Calculated properties

MgGd2O2Se2 (space group P42/nmc, tetragonal) / r2SCAN + spin-orbit coupling / MAE/V: -0.29 MJ/m³ / magnetocrystalline anisotropy energy: -0.13 meV per magnetic atom
AlCrV2 (space group P4/mmm, tetragonal) / r2SCAN + spin-orbit coupling / MAE/V: -0.30 MJ/m³ / magnetocrystalline anisotropy energy: -0.035 meV per magnetic atom
Rh4MnSc3 (space group R-3m, rhombohedral) / r2SCAN + spin-orbit coupling / MAE/V: -0.039 MJ/m³ / magnetocrystalline anisotropy energy: -0.031 meV per magnetic atom
Fe13Si3 (space group Amm2, orthorhombic) / r2SCAN + spin-orbit coupling / MAE/V: 0.0084 MJ/m³ / magnetocrystalline anisotropy energy: 0.0007 meV per magnetic atom